Computed values

Calculations on Fe on C's site in 3C-SiC (space group F-43m) with DFT-HSE06 yield a distance from the Fe atom to its nearest neighbour, Si (charge 0) of 2.05 Å and a displacement of the Fe atom from the lattice site (charge 0) of 1.19 Å.